{"compound": "Ag16Mg8Ge7O28(CO4)", "space_group": "I-4, #82", "method": "r²SCAN", "magnetization M [μB/atom]": 0.00}